the reaction Ru(chd)(CO)3* → Ru(CO)3* + chd* on Ru(10-15) precovered with 5.9 CO per nm² (1.69 nm² cell, chd: 1,3-cyclohexadiene) was studied in harmonic transition-state theory on r2SCAN+rVV10//rev-vdW-DF2 (remark: the same calculation in rev-vdW-DF2 missed its lab check on clean surfaces' barriers; the barrier may be far too high, as the path may not begin at the reactant's lowest pose; any barrier to entering the layer is left out; may be too fast, as any rise to the separated fragments isn't counted; DFT didn't follow the whole path), where its base-10 logarithm of the reaction probability per incident gas molecule at 300 °C, if not blocked by the layer equals 0.0.

substitutional F at the O site in a-InGaZnO with In:Ga:Zn = 2:1:2 (charge -1, as a fluoride ion, with two electrons trapped near it, with F bonded to Zn at 2.01 Å, In at 2.16 Å, In at 2.37 Å) was studied in r2SCAN meta-GGA (remark: a learned potential made the glass; in a larger cell the conduction band may take its electrons), where its highest local vibrational mode frequency of the defect (harmonic, frozen host) equals 373 cm^-1 and its Bader effective charge of that F equals -0.82 e.

Within r2SCAN+rVV10, the band of the wag of CH2 bonded to two C (mixed with the wag of CH2 bonded to C and N; 2 modes per cell) at the reacting site after the step O-H* + SiMe3(NC4H8) → O-SiMe2(NC4H8)* + CH4 on a-SiO2 with 4.1 surface OH sites per nm² (1.5 nm² per periodic cell) (remark: not checked against measurements; one small patch, and a learned potential made the glass; the product may have lower forms) is found to have an infrared band strength per cell for out-of-plane polarisation of 1.3 km/mol.

Ge on Zr's site next to Ge on Zr's site in monoclinic ZrO2 (P21/c) (charge 0, atom: O with 1 Ge at 1.88 Å and 2 Zr at 2.20 to 2.22 Å, 1.9 Å from the defect) was studied in PBEsol ΔSCF on r2SCAN geometries (remark: such values missed their lab check), where its oxygen 1s core-electron binding energy minus its value at the same site in the defect-free lattice equals -0.09 eV and its O 1s BE shift referenced to the mean over O sites in the pristine host equals 0.13 eV.

Within transition-state theory on PBEsol with r2SCAN+rVV10's prefactor, a lone Ir adatom at a step of Ag(100) whose edge runs along a close-packed row (remark: the same calculation in r2SCAN+rVV10 missed its lab check on barriers; the adatom is metastable, as it's lower once it enters or rearranges the surface) is found to have a hopping rate per path along the step edge, at its foot, at 25 °C of 1.7 s⁻¹, a hopping rate per path along the step edge, at its foot, at 100 °C of 490 s⁻¹, a hopping rate per path along the step edge, at its foot, at 250 °C of 320000 s⁻¹ and a hopping rate per path along the step edge, at its foot, at 400 °C of 1.1e+07 s⁻¹.

Within r2SCAN meta-GGA, Ca on Al's site next to Si on Al's site in wurtzite AlN (P63mc) (charge 0, atom: Si with 4 N at 1.71 to 1.79 Å, part of the defect) is found to have a Si Bader charge q (ground state) of 3.02 e.

Within r2SCAN on r2SCAN+rVV10 geometries, a Ti atom (in C9H21O3Ti; bonded to 3 O, and to 3 O of the surface) of the adsorbed product of the step O-H* + Ti(OiPr)4 → O-Ti(OiPr)3* + iPrOH on chlorinated α-Al2O3(0001) surface with 5.1 nm⁻² terminal Cl and 5.1 nm⁻² bridging OH (areal coverage of 0.73 per square nanometer) (remark: the product may have lower forms) is found to have a ground-state q_Bader(Ti) of 2.24 e.

the aqueous conversion of [CeF2(OH)(H2O)5]⁺ (dodecahedral, singlet) to [CeF2(OH)(H2O)4]⁺ (capped trigonal prismatic, singlet) (liquid water as the balancing species) was studied in LC-ωPBE-D3(BJ)/SMD//B3LYP-D4 with no outer waters (remark: not checked against measurements), where its ΔG° at 25 °C equals -7.6 kJ/mol.